Calculated properties

PBEsol on HSE06 geometries run on monoclinic HfO2 (space group P21/c, monoclinic), pair made of a titanium dopant on a hafnium site and an yttrium dopant on a hafnium site, charge 0, spin 1/2, about C1 symmetry, nucleus: Hf with 7 O at 2.00 to 2.30 Å, 2.17 Å from the atom with the most spin (remark: a lower, rearranged state exists) finished: atomic spin population (Voronoi partitioning) = -0.009 electrons
DD-PBE0 on HSE06 geometries run on 3C-SiC, beryllium dopant on a silicon site, 3C polytype, charge 0, spin 1, about C2v symmetry, nucleus: Si with 4 C at 1.86 to 1.89 Å, 3.66 Å from the atom with the most spin, mean of 2 alike finished: atomic spin population (Voronoi partitioning) = 0.000 electrons
hybrid DFT (HSE06) run on cubic Y2O3, pair made of hydrogen in an interstitial position and a native oxygen interstitial, charge 0, spin 1/2, about C1 symmetry, nucleus: Y with 6 O at 2.25 to 2.30 Å, 4.18 Å from the atom with the most spin (remark: this charge is never the stable one) finished: atomic spin population (Voronoi partitioning) = 0.004 electrons, atomic p spin population ρp (PAW sphere) = 0.007 electrons, d-orbital spin population in the atom's PAW sphere = 0.004 electrons, f-projected spin magnetization within the atom's PAW sphere = 0.002 electrons
PBEsol on HSE06 geometries run on β-Si3N4, pair made of a phosphorus dopant on a silicon site and a titanium dopant on a silicon site, charge 0, spin 1/2, about C1 symmetry, nucleus: P with 4 N at 1.58 to 1.67 Å, part of the defect, 3.01 Å from the atom with the most spin finished: atomic spin population (Voronoi partitioning) = 0.017 electrons
r²SCAN on HSE06 geometries run on diamond-cubic Ge (space group Fd-3m), Pt on Ge's site, at the measured lattice, charge +1, spin 1/2, about C3v symmetry, nucleus: Ge with 1 Pt at 2.41 Å and 3 Ge at 2.44 to 2.48 Å, 2.41 Å from the atom with the most spin, mean of 3 alike (remark: sensitive to the k-mesh) finished: atomic spin population (Voronoi partitioning) = 0.034 electrons
hybrid DFT (HSE06) run on Si-I, pair made of substitutional selenium and nickel in an interstitial position, charge +1, spin 1/2, about Cs symmetry, nucleus: Si with 1 Ni at 2.31 Å, 3 Si at 2.34 to 2.36 Å and 1 Se at 2.68 Å, 4.21 Å from the atom with the most spin, mean of 2 alike (remark: probably depends on the cell's size) finished: atomic spin population (Voronoi partitioning) = 0.086 electrons, s-projected spin magnetization within the atom's PAW sphere = 0.002 electrons, atomic p spin population ρp (PAW sphere) = 0.032 electrons
hybrid DFT (HSE06) run on HfZrO4 (space group Pc), Al on Zr's site next to Ti on Hf's site, polar orthorhombic phase, Hf and Zr in alternate (001) planes, charge -2, spin 1/2, about C1 symmetry, nucleus: Hf with 7 O at 2.02 to 2.31 Å, 3.78 Å from the atom with the most spin finished: atomic spin population (Voronoi partitioning) = 0.002 electrons, d-orbital spin population in the atom's PAW sphere = 0.002 electrons
DD-PBE0 on HSE06 geometries run on monoclinic ZrO2 (space group P21/c), Cl on O's site next to Ta on Zr's site, charge -1, spin 1/2, on the O site with 3 Zr at a mean 2.09 Å, about C1 symmetry, nucleus: Zr with 6 O at 2.03 to 2.26 Å and 1 Cl at 2.60 Å, 3.64 Å from the atom with the most spin (remark: this charge is never the stable one) finished: atomic spin population (Voronoi partitioning) = 0.004 electrons
r²SCAN on HSE06 geometries run on rutile SnO2 (space group P42/mnm), Ga on Sn's site next to interstitial H, charge +1, spin 1/2, about C1 symmetry, nucleus: Sn with 6 O at 2.03 to 2.22 Å, 4.9 Å from the atom with the most spin finished: atomic spin population (Voronoi partitioning) = 0.000 electrons
DD-PBE0 on HSE06 geometries run on hexagonal GaN, pair made of a calcium dopant on a gallium site and an indium dopant on a gallium site, charge +1, spin 1, about Cs symmetry, nucleus: Ga with 4 N at 1.93 to 1.95 Å, 4.67 Å from the atom with the most spin, mean of 2 alike finished: atomic spin population (Voronoi partitioning) = 0.004 electrons
PBEsol on HSE06 geometries run on tetragonal SrTiO3 (space group I4/mcm, tetragonal), chromium dopant on a titanium site, charge +1, spin 1/2, about C1 symmetry, nucleus: Cr with 6 O at 1.75 to 2.11 Å, part of the defect and with the most spin (remark: some of the distortion may be the host's own) finished: atomic spin population (Voronoi partitioning) = 0.897 electrons
hybrid DFT (HSE06) run on tetragonal HfSiO4 (space group I41/amd, tetragonal), pair made of an aluminum dopant on a silicon site and a phosphorus dopant on a silicon site, charge +1, spin 1/2, about Cs symmetry, nucleus: Al with 4 O at 1.70 to 1.81 Å, part of the defect, 1.81 Å from the atom with the most spin finished: atomic spin population (Voronoi partitioning) = -0.005 electrons, s-projected spin magnetization within the atom's PAW sphere = -0.003 electrons, atomic p spin population ρp (PAW sphere) = -0.006 electrons
DD-PBE0 on HSE06 geometries run on zinc-blende InP, pair made of a carbon dopant on a phosphorus site and a phosphorus monovacancy, charge +1, spin 1/2, about Cs symmetry, nucleus: In with 4 P at 2.55 to 2.60 Å, 8.4 Å from the atom with the most spin, mean of 2 alike (remark: this charge is never the stable one) finished: atomic spin population (Voronoi partitioning) = 0.005 electrons
r²SCAN on HSE06 geometries run on hexagonal La2O3 (space group P-3m1, trigonal), pair made of a zirconium dopant on a lanthanum site and an oxygen monovacancy, charge +2, spin 1/2, on the O site with 4 La at a mean 2.39 Å, about C3v symmetry, nucleus: La with 7 O at 2.35 to 2.79 Å, 3.72 Å from the atom with the most spin finished: atomic spin population (Voronoi partitioning) = 0.030 electrons
hybrid DFT (HSE06) run on zinc-blende Si0.5Ge0.5, zinc dopant on a silicon site, an ordered alloy, charge 0, spin 1, about C3v symmetry, nucleus: Ge with 4 Si at 2.40 to 2.41 Å, 3.91 Å from the atom with the most spin, mean of 6 alike (remark: probably depends on the cell's size) finished: atomic spin population (Voronoi partitioning) = 0.029 electrons, s-projected spin magnetization within the atom's PAW sphere = 0.001 electrons, atomic p spin population ρp (PAW sphere) = 0.019 electrons, d-orbital spin population in the atom's PAW sphere = 0.001 electrons
DD-PBE0 on HSE06 geometries run on α-quartz SiO2, pair made of a hafnium dopant on a silicon site and copper in an interstitial position, charge 0, spin 1/2, about C1 symmetry, nucleus: Si with 4 O at 1.59 to 1.62 Å, 4.72 Å from the atom with the most spin (remark: this charge is never the stable one) finished: atomic spin population (Voronoi partitioning) = 0.001 electrons
PBEsol on HSE06 geometries run on wurtzite AlN, pair made of a boron dopant on an aluminum site and a scandium dopant on an aluminum site, charge +1, spin 1/2, about Cs symmetry, nucleus: Sc with 4 N at 2.03 to 2.12 Å, part of the defect, 3.01 Å from the atom with the most spin finished: atomic spin population (Voronoi partitioning) = -0.001 electrons